Simulation summary

* a free-standing (011) film of 8 cation layers cut from monoclinic (P21/c) HfO2, with 3 × (O added as a peroxide) on each face per 37 Å² cell: r2SCAN+rVV10 (remark: not checked against measurements) tensile surface stress along the 5.09 Å in-plane lattice vector (compression negative) -1.72 N/m, surface stress σs perpendicular to the 5.09 Å cell vector (negative if compressive) 1.18 N/m, absolute in-plane shear surface stress parallel to the 5.09 Å cell edge 0.72 N/m